First-principles data

DFT (r2SCAN) gives an iron-on-rhodium substitution (11-fold site) in ZrRh5Si [P4/mmm] (1 in 20) a density of states within about 0.4 eV of the Fermi level of 0.757 states/eV per atom, a spin polarisation near the Fermi level of -0.51 %, a net spin moment of the cell of 3.408 μB and a largest spin moment on one atom of 3.192 μB.